Within DFT-PBEsol, a neutral Cl vacancy (V_Cl) in TlO3Cl [R3m] (35-atom host supercell, chemical potentials taken from the elemental phases) (remark: doubtful: the cell's symmetry or starting geometry may have kept it from a lower structure) is found to have a ΔE_f of 4.64 eV.
The (110) surface of ZnAl [P4/mmm] (9.9 Å film) was studied in SOGGA, where its near-Fermi-level density of states (DOS, window half-width ≈ 0.2 eV) equals 0.381 states/eV per atom.
Within PET-OMAD-S+D3(BJ) (machine-learned potential), AgAl3In2Se8 [P-4] is found to have an E_f of -0.57 eV atom⁻¹.
The (10-10) surface of Sc3Pd2Cu [P-3m1] (4.0 Å film) was studied in DFT-PBEsol, where its near-Fermi-level density of states (DOS, window half-width ≈ 0.2 eV) equals 0.984 states/eV per atom.
Within SG4, Cu3Sn [P63/mmc] is found to have a near-Fermi-level density of states (DOS, window half-width ≈ 0.4 eV) of 0.262 states/eV per atom.
Within HSE03, the (001) surface of Pd3AsSe [C2/m] (12.8 Å film) is found to have a calculated band gap of 0.00 eV.
Within r²SCAN+rVV10, the TaV2Mn3(101) surface [P4/mmm] (8.3 Å thick film) (remark: doubtful: it includes the strain energy of another functional's geometry) is found to have a specific surface energy of 3.88 J m⁻².
Within BLYP, Co3Si [P6_3/mmc] is found to have a near-Fermi-level density of states (DOS, window half-width ≈ 0.4 eV) of 1.271 states/eV per atom.